A neutral Fe-on-Ga antisite (site 2 of 2) in Fe2GaAl (Pm-3m) (32-atom cell, from the pure elements) was studied in PET-OMat-S (machine-learned potential), where its defect formation enthalpy ΔHf equals -0.06 eV. Within LDA, a neutral Sn vacancy in Mg5Sn2 (C2/c) (28-atom cell, Mg-rich) (remark: doubtful: it includes the strain energy of another functional's geometry) is found to have a defect formation enthalpy ΔHf of 0.87 eV. The v_Ca^{0} defect in YMg5Ca2 (I4/mmm, no. 139) (32-atom cell, from the pure elements) was studied in LDA (remark: doubtful: it includes the strain energy of another functional's geometry), where its defect formation enthalpy ΔHf equals 1.66 eV. Within HSE06+D3(BJ), the v_Te^{0} defect in AuTeH (P-1, no. 2) (36-atom cell, from the pure elements) (remark: doubtful: it includes the strain energy of another functional's geometry) is found to have a defect formation enthalpy ΔHf of 2.17 eV. Within r2SCAN+SOC, the Se_Sb^{0} defect (site 1 of 2) in Sc5Sb4Se (Immm, no. 71) (30-atom cell, from the pure elements) (remark: doubtful: it includes the strain energy of another functional's geometry) is found to have a defect formation enthalpy ΔHf of -1.26 eV. The v_Pd^{0} defect (site 3 of 5) in AuPd14Zr (P4/mmm, no. 123) (32-atom cell, from the pure elements) was studied in HSE06 (remark: doubtful: it includes the strain energy of another functional's geometry), where its defect formation enthalpy ΔHf equals 1.59 eV. The v_Cd^{0} defect (site 2 of 5) in HgCd7S7Se (Cm, no. 8) (32-atom cell, from the pure elements) was studied in r2SCAN, where its defect formation enthalpy ΔHf equals 4.42 eV. The Mn_Fe^{0} defect (next to 3 Co, 6 Fe and 3 Mn) in CoFe4Mn (P3m1, no. 156) (54-atom cell, from the pure elements) was studied in PBEsol, where its defect formation enthalpy ΔHf equals -0.09 eV. Within PBEsol, the Ge_Te^{0} defect (site 4 of 4) in Ge7SSe2Te4 (Cm, no. 8) (42-atom cell, from the pure elements) is found to have a defect formation enthalpy ΔHf of 1.44 eV. The Al_As^{0} defect (site 3 of 7) in AlGa7As7Sb (R3m, no. 160) (48-atom cell, from the pure elements) was studied in PBEsol (remark: doubtful), where its defect formation enthalpy ΔHf equals 3.20 eV. The Pt_Mg^{0} defect in Pt6YMg (P4/mmm, no. 123) (32-atom cell, from the pure elements) was studied in PET-OMat-S (machine-learned potential), where its defect formation enthalpy ΔHf equals 2.48 eV. The Ag_Cs^{0} defect in AgLuCs2Cl6 (Fm-3m, no. 225) (40-atom cell, from the pure elements) was studied in HSE06 (remark: doubtful: it includes the strain energy of another functional's geometry), where its defect formation enthalpy ΔHf equals 3.86 eV. A neutral Pt vacancy in Hf6PtSn (Pm-3) (32-atom cell, from the pure elements) was studied in r2SCAN, where its defect formation enthalpy ΔHf equals 5.43 eV. Within r2SCAN, a neutral Pb vacancy in PbSeO4 (P21/c) (24-atom cell, from the pure elements) is found to have a defect formation enthalpy ΔHf of 7.00 eV. Within HSE06, the v_Zn^{0} defect in ZnCdLa2As2O2 (P-4m2, no. 115) (32-atom cell, from the pure elements) (remark: doubtful: it includes the strain energy of another functional's geometry) is found to have a defect formation enthalpy ΔHf of 1.79 eV. The C_N^{0} defect in zinc carbodiimide (R-3m, no. 166) (32-atom cell, from the pure elements) was studied in SevenNet-0 (machine-learned potential), where its defect formation enthalpy ΔHf equals 2.43 eV.